| compound | symmetry | theory | remark | computed band gap, with any spin-orbit shift, less the depth of the self-trapped hole's level [eV] |
|---|---|---|---|---|
| TiGeF6 | R3 | derived from HSE06, and from the study of self-trapping (r2SCAN+rVV10, with the carrier's self-interaction removed), with any spin-orbit correction | - | 1.72 |
| Na$_{12}$V$_{4}$O$_{15}$(O$_{2}$) | Pm | derived from HSE06, and from the study of self-trapping (r2SCAN, with the carrier's self-interaction removed), with any spin-orbit correction | - | 2.14 |
| β-Zn(OH)Cl | - | derived from HSE06, and from the study of self-trapping (r2SCAN+rVV10, with the carrier's self-interaction removed), with any spin-orbit correction | - | 3.06 |
| (H3O)2(NO2)(NO3)3 | P21 | derived from HSE06, and from the study of self-trapping (r2SCAN+rVV10, with the carrier's self-interaction removed), with any spin-orbit correction | - | 1.56 |
| Ge$_{2}$BrF$_{3}$ | P2$_{1}$2$_{1}$2$_{1}$ | derived from HSE06, and from the study of self-trapping (r2SCAN+rVV10, with the carrier's self-interaction removed), with any spin-orbit correction | - | 2.06 |
| Li$_{24}$V$_{8}$O$_{31}$(O$_{2}$) | Cm | derived from HSE06, and from the study of self-trapping (r2SCAN, with the carrier's self-interaction removed), with any spin-orbit correction | - | 2.23 |
| sodium gallate (NaGaO$_{2}$) | Pna2$_{1}$ | derived from HSE06, and from the study of self-trapping (r2SCAN, with the carrier's self-interaction removed), with any spin-orbit correction | - | 2.81 |
| NaTeOF5 | P1 | derived from HSE06, and from the study of self-trapping (r2SCAN, with the carrier's self-interaction removed), with any spin-orbit correction | - | 1.79 |
| GeV$_{2}$O$_{7}$ | P-42$_{1}$m | derived from HSE06, and from the study of self-trapping (r2SCAN+rVV10, with the carrier's self-interaction removed), with any spin-orbit correction | - | 2.98 |
| Rb$_{8}$Al$_{8}$O$_{15}$(O$_{2}$) | P1 | derived from HSE06, and from the study of self-trapping (r2SCAN, with the carrier's self-interaction removed), with any spin-orbit correction | - | 2.70 |
| Na$_{2}$Si$_{25}$C$_{24}$H$_{15}$I | P1 | derived from HSE06, and from the study of self-trapping (r2SCAN+rVV10, with the carrier's self-interaction removed), with any spin-orbit correction | - | 1.80 |
| Cd$_{2}$Zn$_{4}$(NH$_{2}$)$_{3}$F$_{9}$ | P2$_{1}$ | derived from HSE06, and from the study of self-trapping (r2SCAN, with the carrier's self-interaction removed), with any spin-orbit correction | - | 2.22 |
| Rb6Al3H4F11 | P-42m | derived from HSE06, and from the study of self-trapping (r2SCAN, with the carrier's self-interaction removed), with any spin-orbit correction | - | 3.39 |
| K3Na3LiAl3Ge2O12 | P1 | derived from HSE06, and from the study of self-trapping (r2SCAN, with the carrier's self-interaction removed), with any spin-orbit correction | - | 1.70 |
| ScTa$_{3}$O$_{9}$ | Pmc2$_{1}$ | derived from HSE06, and from the study of self-trapping (r2SCAN, with the carrier's self-interaction removed), with any spin-orbit correction | - | 3.01 |
| Sr$_{3}$GeO$_{4}$(O$_{2}$) | Pbcn | derived from HSE06, and from the study of self-trapping (r2SCAN, with the carrier's self-interaction removed), with any spin-orbit correction | - | 2.84 |
| white P | P-1 | derived from HSE06, and from the study of self-trapping (r2SCAN+rVV10, with the carrier's self-interaction removed), with any spin-orbit correction | - | 3.35 |
| CaFe2O4-type BaLa$_{2}$O$_{4}$ | - | derived from HSE06, and from the study of self-trapping (r2SCAN, with the carrier's self-interaction removed), with any spin-orbit correction | - | 3.33 |
| Na$_{2}$(NO$_{2}$)(NO$_{3}$) | C2 | derived from HSE06, and from the study of self-trapping (r2SCAN, with the carrier's self-interaction removed), with any spin-orbit correction | - | 1.39 |
| K$_{2}$(NO$_{2}$)(NO$_{3}$) | P-1 | derived from HSE06, and from the study of self-trapping (r2SCAN, with the carrier's self-interaction removed), with any spin-orbit correction | - | 1.42 |
| K$_{11}$Zn$_{8}$InF$_{28}$ | C2/m | derived from HSE06, and from the study of self-trapping (r2SCAN+rVV10, with the carrier's self-interaction removed), with any spin-orbit correction | - | 1.76 |
| TlY(C2O4)2·4H2O | I41/a | derived from HSE06, and from the study of self-trapping (r2SCAN+rVV10, with the carrier's self-interaction removed), with any spin-orbit correction | - | 1.33 |
| K$_{6}$LiAl$_{3}$Ge$_{2}$O$_{12}$ | P1 | derived from HSE06, and from the study of self-trapping (r2SCAN, with the carrier's self-interaction removed), with any spin-orbit correction | - | 2.44 |
| Si$_{16}$S$_{31}$ | P1 | derived from HSE06, and from the study of self-trapping (r2SCAN+rVV10, with the carrier's self-interaction removed), with any spin-orbit correction | - | 1.42 |
| V2TeO7 | P212121 | derived from HSE06, and from the study of self-trapping (r2SCAN, with the carrier's self-interaction removed), with any spin-orbit correction | - | 1.75 |
| disodium tellurite (Na$_{2}$TeO$_{3}$) | P2$_{1}$/c | derived from HSE06, and from the study of self-trapping (r2SCAN+rVV10, with the carrier's self-interaction removed), with any spin-orbit correction | - | 3.09 |
| Mg$_{4}$Zn$_{4}$P$_{12}$ON$_{24}$ | Cm | derived from HSE06, and from the study of self-trapping (r2SCAN+rVV10, with the carrier's self-interaction removed), with any spin-orbit correction | - | 2.18 |
| K$_{12}$Mg$_{11}$AlTe$_{12}$SCl$_{11}$ | P1 | derived from HSE06, and from the study of self-trapping (r2SCAN+rVV10, with the carrier's self-interaction removed), with any spin-orbit correction | - | 2.25 |
| Sr$_{4}$Ce$_{4}$O$_{11}$(O$_{2}$) | P1 | derived from HSE06, and from the study of self-trapping (r2SCAN, with the carrier's self-interaction removed), with any spin-orbit correction | - | 1.87 |
| Dy10TiSi9O34 | Cm | derived from HSE06, and from the study of self-trapping (r2SCAN, with the carrier's self-interaction removed), with any spin-orbit correction | 4f levels left out | 1.87 |
| TlIn$_{2}$F$_{7}$ | C2/m | derived from HSE06, and from the study of self-trapping (r2SCAN+rVV10, with the carrier's self-interaction removed), with any spin-orbit correction | - | 2.29 |
| barium tetragermanate (BaGe$_{4}$O$_{9}$) | P321 | derived from HSE06, and from the study of self-trapping (r2SCAN, with the carrier's self-interaction removed), with any spin-orbit correction | - | 2.86 |